Calculated properties

Compound & Symmetry & System & Method & Remark & Surface energy σ [J m⁻²] \\
\hline
LaPt4Hg & Cmmm & (131) surface & DFT (r2SCAN) & - & 1.27 \\
Th2NaS3 & P-3m1 & (01-14) slab & DFT (r2SCAN) & - & 0.65 \\
COS & R3m & (0001) surface & r2SCAN+rVV10 & - & 0.17 \\
Co16MoNb15Ge12Si4 & I-43m & (100) slab, nonmagnetic calculation & DFT (r2SCAN) & - & 2.71 \\
GaPd2Y & P63/mmc & (10-12) slab & DFT (PBEsol) & - & 1.39 \\
Ir2Sr4O9 & P321 & (10-12) slab & DFT (r2SCAN) & - & 0.92 \\
Pd8AgCs15I16Cl32 & Cm & (10-1) slab & DFT (r2SCAN) & - & 0.11 \\
VMgP4O12 & C2/c & (11-1) slab & r2SCAN+U & - & 0.87 \\
NiP (nickel monophosphide) & Pbca & (001) slab, nonmagnetic calculation & DFT (r2SCAN) & - & 0.95 \\
PbS2 & I4/mcm & (110) surface & r2SCAN+rVV10 & - & 0.49 \\
CsCl-type tin telluride & - & (111) slab & r2SCAN+rVV10 & perhaps lowered by a distortion & 0.27 \\
V2O7Se & P212121 & (100) slab & DFT (r2SCAN) & - & 0.19 \\